With DD-r2SCAN, we obtain for the fluorine-hafnium pair (F<sub>O</sub>–Hf<sub>Al</sub>) in theta-Al<sub>2</sub>O<sub>3</sub> (lowest-energy configuration for each charge state) (remark: the supercell may bias an open shell's anisotropy; not checked against measurements) a slope of the formation energy with tensile biaxial strain in the (001) plane (charge -1, Fermi level at the valence band top) of -291 meV/% and a slope of the formation energy with tensile strain under uniaxial stress along [100] (charge -1, Fermi level at the valence band top) of -98 meV/%. Calculations on Ge on Si's site next to interstitial Cu in α-quartz SiO2 in P3221 (in its lowest form at each charge) with HSEsol (remark: the supercell may bias an open shell's anisotropy; not checked against measurements) yield a slope of the formation energy with tensile biaxial strain in the (001) plane (charge +2, Fermi level at the valence band top) of -24 meV/%, a slope of the formation energy with tensile strain under uniaxial stress along [100] (charge +2, Fermi level at the valence band top, minimum over orientations) of -41 meV/% and a slope of the formation energy with tensile strain under uniaxial stress along [100] (charge +2, Fermi level at the valence band top, maximum over orientations) of 17 meV/%.